Computed values

Task: estimate the transition-state theory on HSE06-D3(BJ)//r2SCAN+rVV10 result for the reaction Hf(NMe2)4 → HfC8H24N4(H)* (in which the surface's O-H bond parts, with what it took from the surface in brackets; Hf(NMe2)4 = tetrakis(dimethylamido)hafnium) at a full inhibitor layer of octylphosphonic acid (bound by OctPO3H2 + OH* → PC8H17O3* + H* + H2O; 5.0 per nm²), less one molecule per cell, on non-crystalline HfO₂ with 6.7 surface OH groups per square nanometer (A = 1.19 nm², P = 10 Pa) (remark: not checked against measurements; from a constrained structure, not a true saddle; one patch of a glass that a learned potential made; the reference layer relaxed to a lower form; with estimated vibrations).
Answer: Arrhenius activation energy of the reaction from the adsorbed state at 250 °C 3.93 eV, common logarithm of the forward reaction rate coefficient (per second, from the adsorbed state) at 250 °C -28.0 and decadic logarithm of the reaction probability per incident molecule at 250 °C -40.9

Task: estimate the rev-vdW-DF2//r2SCAN+rVV10 result for the reaction Mo(MeCp)(CO)2(NO) → O* + C8H7MoNO2* (Mo(MeCp)(CO)2(NO) = dicarbonyl(methylcyclopentadienyl)(nitrosyl)molybdenum) at a full inhibitor layer of aniline (bound by aniline → C6H6N* + ½ H2; 2.7 per nm²) on bare tungsten(110) (surface cell area 1.48 nm²) (remark: not checked against measurements; a product has no bond to the surface, and might desorb).
Answer: reaction energy from the separated reactants to the adsorbed products -2.32 eV

Task: estimate the rev-vdW-DF2//r2SCAN+rVV10 result for the reaction Mo(CO)6 → Mo(CO)5* + CO* at a full inhibitor layer of isopropanol (bound by iPrOH → C3H7O* + ½ H2; 5.0 per nm²), less one molecule per cell, on clean (100) surface of TiN (surface cell area 1.78 nm²) (remark: not checked against measurements).
Answer: reaction energy from the separated reactants to the adsorbed products 0.98 eV

Q: What does transition-state theory on r2SCAN+rVV10 give for HfCl4 adsorbed on a full inhibitor layer of p-toluidine (bound by toluidine → C7H8N* + ½ H2; 1.9 per nm²) on bare ruthenium(0001) (surface cell area 1.57 nm²) (remark: not checked against measurements; with estimated vibrations)?
A: The Arrhenius activation energy for molecular desorption (250 °C) is 1.07 eV, the log10 of the frequency factor for molecular desorption in s⁻¹ at 250 °C is 17.6, the log10 of the rate constant for non-dissociative desorption in s⁻¹ at 150 °C is 4.8, the log10 of the rate constant for non-dissociative desorption in s⁻¹ at 250 °C is 7.3 and the log10 of the rate constant for non-dissociative desorption in s⁻¹ at 350 °C is 8.9.

Q: What does transition-state theory on ωB97M-V//r2SCAN+rVV10 give for the reaction O-[C3H9Si]* + Ni(dmap)2 → O-Ni(dmap)* + [C3H9Si]dmap (Ni(dmap)2 = bis(1-dimethylamino-2-propoxo)nickel) at a full inhibitor layer of (dimethylamino)trimethylsilane (bound by SiMe3(NMe2) + H* → SiC3H9* + C2H7N; 0.7 per nm²) on methyl-functionalized amorphous SiO₂ (model of SiOCH) with 2.8 Si-CH₃/nm² and 1.4 OH/nm² (A = 1.45 nm², P = 10 Pa) (remark: not checked against measurements; an unconfirmed saddle; one patch of a glass that a learned potential made; the separated products may be too high; the slab may have a lower form; with estimated vibrations)?
A: The common logarithm of the net per-site reaction rate in s⁻¹ at 150 °C, competition from other reactions ignored is -14.3, the common logarithm of the net per-site reaction rate in s⁻¹ at 250 °C, competition from other reactions ignored is -11.8 and the common logarithm of the net per-site reaction rate in s⁻¹ at 350 °C, competition from other reactions ignored is -10.1.

Q: What does transition-state theory on rev-vdW-DF2//r2SCAN+rVV10 give for the reaction Ru(PhEt)(Et-chd) → RuC8H12* + C8H10* (Ru(PhEt)(Et-chd) = (1-ethyl-1,4-cyclohexadiene)(ethylbenzene)ruthenium) on bare copper(111) (A = 1.48 nm², P = 10 Pa) (remark: this method missed its lab check on sticking probabilities; an approximate top, which may be no true saddle; with estimated vibrations)?
A: The common logarithm of the forward reaction rate coefficient (per second, from the adsorbed state) at 250 °C is 4.1.